MgCp2 adsorbed on hydroxylated anatase TiO2(001), with 4.7 terminal OH per nm², molecular adsorption, coverage 0.78 nm⁻² by ωB97M-V//r2SCAN+rVV10 (remark: not checked against measurements; partly dissociated, with a bond stretched by over 18%; the real surface's reconstruction is left out) → binding energy to the surface (negative if bound) -0.80 eV